the fcc Rh(111) / 12.4 N atoms per nm² / fcc Rh(111) junction, listed from the bottom up, close-packed rows parallel, the two leads twinned; DFT-PBEsol (remark: the same calculation in r2SCAN missed its lab check; an idealized interface); minimum work of separation 2.06 J m⁻²
a-InGaZnO4 (low density, 4.75 g/cc), Zn atom (bonded to 4 O; 2.90 Å from the defect) at interstitial H (charge +1; as a hydroxyl; nearest metals Zn at 2.4 Å, In at 2.5 Å, Zn at 2.8 Å, Zn at 2.9 Å and Ga at 3.2 Å); DFT-r2SCAN (remark: such values missed their lab check; a learned potential made the glass; includes a lasting rearrangement of the glass); QCC C_Q for Zn-67 -19.7 MHz; ηQ 0.82
bixbyite In2O3 in Ia-3, Li-for-In substitution, on the In site with 6 O neighbours at a mean 2.19 Å, net spin 1 μB at charge +1 and 0 μB at charge 0; HISS (remark: the same atoms are lower as another defect; this method missed its lab check); E(0/+) - E_VBM 1.13 eV; E_CBM - E(0/+) 2.42 eV
amorphous Si28B24N54C8H10 cell representing SiBCN with 8 at.% H, one Ne atom, at one cell's lowest site, centred 2.57 Å from the nearest atom of the undisturbed glass, closest contact Ne to H 2.58 Å, at rest; r2SCAN+rVV10 (remark: the glass is a bond-switching model); highest harmonic frequency of the guest (host atoms fixed) 100 cm-1; guest harm. vib. freq. (2nd highest, glass fixed) 70 cm-1; harmonic wavenumber ν̃ of the 3rd highest guest mode in a rigid glass matrix 40 cm-1